Computed values

Crystal & System & Theory & Remark & Result \\
\hline
hydrogen-passivated Si(100)-2×1 surface with one hydrogen atom on each dimer atom & etch step (*Si)2(*SiH)SiH + NF2(g) → (*Si)2(*SiH)Si• + NHF2(g) (NF2• taking H), 1.18 nm² slab model & transition-state theory on r2SCAN+rVV10 & this method missed its lab check on barriers; semilocal DFT tends to lower or remove radicals' barriers & log10 reaction rate (s⁻¹ per free site, from gas, 1 Torr, 25 °C) -2.2; log10 reaction rate (s⁻¹ per free site, from gas, 1 Torr, 250 °C) -0.1; log10 reaction rate (s⁻¹ per free site, from gas, 1 Torr, 600 °C) 1.2; log10 k (k in s⁻¹, reaction from the adsorbed state, 25 °C) 5.7 \\
clean Ge(001) 2×1 & reaction Ge2H6(g) → Ge2H5* + H* (dissociative adsorption) at neighbouring atoms of two dimers in one row (bare Ge and bare Ge), lateral cell area of 2.56 nm² & transition-state theory on rev-vdW-DF2//r2SCAN+rVV10 & r2SCAN+rVV10 missed its lab check on barriers & base-10 logarithm of the per-site rate (s⁻¹, per free site) of barrier crossing from the gas at 1 Torr and 300 °C 0.9; base-10 logarithm of the per-site rate (s⁻¹, per free site) of barrier crossing from the gas at 1 Torr and 400 °C 0.9; base-10 logarithm of the per-site rate (s⁻¹, per free site) of barrier crossing from the gas at 1 Torr and 500 °C 0.9; log10 of the surface reaction rate constant in s⁻¹, starting from the adsorbed state, at 300 °C 7.8; log10 of the surface reaction rate constant in s⁻¹, starting from the adsorbed state, at 400 °C 8.3; log10 of the surface reaction rate constant in s⁻¹, starting from the adsorbed state, at 500 °C 8.7 \\
otherwise H-covered Si(001)-2×1 & reaction Ge2H6(g) → Ge2H5* + H* (dissociative adsorption; Ge2H5 goes to the Ge atom and H to the Si atom) at the two atoms of one dimer (bare Si and bare Ge), 2.36 nm² cell & transition-state theory on rev-vdW-DF2//r2SCAN+rVV10 & r2SCAN+rVV10 missed its lab check on barriers & base-10 logarithm of the per-site rate (s⁻¹, per free site) of barrier crossing from the gas at 1 Torr and 400 °C 2.4; base-10 logarithm of the per-site rate (s⁻¹, per free site) of barrier crossing from the gas at 1 Torr and 600 °C 2.2; base-10 logarithm of the per-site rate (s⁻¹, per free site) of barrier crossing from the gas at 1 Torr and 800 °C 2.2; base-10 logarithm of the per-site rate (s⁻¹, per free site) of barrier crossing from the gas at 1 Torr and 1000 °C 2.1; log10 of the surface reaction rate constant in s⁻¹, starting from the adsorbed state, at 400 °C 10.2; log10 of the surface reaction rate constant in s⁻¹, starting from the adsorbed state, at 600 °C 10.7 \\
amorphous SiO$_{2}$ slab carrying 4.1 F atoms per nm² of surface & etch step (*O)2SiF2 + H(g) → (*O)SiHF2 + *O• (H• breaking the Si-O back bond, from the Si side), cleaving the 1.60 Å bond of one Si at the site, initially bound to F (1.56, 1.58 Å) and O (1.60, 1.61 Å), 1.45 nm² slab cell & transition-state theory on HSE06-D3(BJ)//r2SCAN+rVV10 with a CCSD(T) cluster correction & this method missed its lab check on barriers; a lower path may exist; one patch of a glass that a learned potential made; one site of one small amorphous model; semilocal DFT tends to lower or remove radicals' barriers; the surface is metastable, as it has a lower form & log10 reaction rate (s⁻¹ per free site, from gas, 1 Torr, 25 °C) -44.5; log10 reaction rate (s⁻¹ per free site, from gas, 1 Torr, 250 °C) -23.1; log10 reaction rate (s⁻¹ per free site, from gas, 1 Torr, 600 °C) -11.7 \\
otherwise H-covered 4H-SiC(11$\bar{2}$0) & reaction H2(g) + Cl* → H* + HCl(g) (exchange with a surface group; the two bonds swap partners) at a surface Si atom, C-H at a neighbouring site, 1.07 nm² periodic surface cell & transition-state theory on ωB97M-V//r2SCAN+rVV10 & not checked against measurements & base-10 logarithm of the per-site rate (s⁻¹, per free site) of barrier crossing from the gas at 1 Torr and 1100 °C -4.7; base-10 logarithm of the per-site rate (s⁻¹, per free site) of barrier crossing from the gas at 1 Torr and 1350 °C -3.3; base-10 logarithm of the per-site rate (s⁻¹, per free site) of barrier crossing from the gas at 1 Torr and 1600 °C -2.2 \\
β-Si$_{3}$N$_{4}$(0001) terminated with 6.0 NH$_{2}$ and 6.0 NH groups per nm² & reaction N-SiH2I* + N → N-SiHI* + NH (hydrogen abstraction by a radical; following N-H* + SiH2I2 → N-SiH2I* + HI; the grafted Si is bonded to one NH of the surface), lateral cell size 1.50 nm² & transition-state theory on rev-vdW-DF2//r2SCAN+rVV10 & not checked against measurements & log10 reaction rate (s⁻¹ per free site, from the gas, 1 Torr, 100 °C) 4.7; log10 reaction rate (s⁻¹ per free site, from the gas, 1 Torr, 200 °C) 4.7; log10 reaction rate (s⁻¹ per free site, from the gas, 1 Torr, 300 °C) 4.7; log10 reaction rate (s⁻¹ per free site, from the gas, 1 Torr, 400 °C) 4.8; base-10 logarithm of the forward reaction rate constant (s⁻¹) from the adsorbed complex at 100 °C 10.8 \\
clean GaAs(001)-c(4×4)β & reaction Si2H6(g) → SiH3* + SiH3* (dissociative adsorption) at the two atoms of one dimer (bare As and bare As), the dimer is the middle one of its block, 1.28 nm² cell & transition-state theory on HSE06-D3(BJ)//r2SCAN+rVV10 & r2SCAN+rVV10 missed its lab check on barriers & base-10 logarithm of the per-site rate (s⁻¹, per free site) of barrier crossing from the gas at 1 Torr and 400 °C -7.8; base-10 logarithm of the per-site rate (s⁻¹, per free site) of barrier crossing from the gas at 1 Torr and 550 °C -5.9; base-10 logarithm of the per-site rate (s⁻¹, per free site) of barrier crossing from the gas at 1 Torr and 700 °C -4.6; log10 of the surface reaction rate constant in s⁻¹, starting from the adsorbed state, at 400 °C -1.6; log10 of the surface reaction rate constant in s⁻¹, starting from the adsorbed state, at 550 °C 0.9; log10 of the surface reaction rate constant in s⁻¹, starting from the adsorbed state, at 700 °C 2.6 \\